Computed values

- bare Co(0001), surface Co atom (bonded to 9 Co, and to N of the adsorbate; 0.2 Å above the adsorbate-free surface's top heavy atom) beside intact adsorbed HNMe2, coverage 1.19 per nm²: PBEsol ΔSCF on r2SCAN+rVV10 geometries (remark: its lab check passed, but had no case like this; its calibration, in a metal, may not carry over; about the mean of a spin-split line) Co 2p3/2 BE (vs. E_F, one-point calibration to experiment) 778.24 eV